Calculated properties

1. epitaxial Al0.25Ga0.75N constrained to the in-plane lattice of its GaN(0001) substrate, N atom (bonded to 4 Ga at 1.92 to 1.97 Å; 3.2 Å from the defect's centre; 3.5 Å into the GaN from the interface at the N face (000-1) of GaN) at an N vacancy (charge -1; 3.6 Å into the GaN from the interface at the N face (000-1) of GaN) in a stack: PBEsol ΔSCF on HSE06 geometries (remark: atoms' shifts narrowly missed their lab check; one small model of the interface; the alloy is an ordered stand-in) EB(N 1s, with defect) − EB(N 1s, same atom without defect) -0.57 eV, initial-state part of the defect-induced N 1s BE shift (same atom, with vs. without the defect) -0.44 eV, ΔEB^final(N 1s), screening term only, vs. the same atom without the defect -0.13 eV
2. nitrogen vacancy near the interface between hexagonal BN and monolayer WSe2, 1.9 Å into the h-BN from interface 1, at a site bonded to 3 B: TASK (remark: one site in one model; shallow levels aren't counted; includes a wider rearrangement of the stack) energetically favoured defect charge q throughout the energy gap of single-layer WSe2 1 e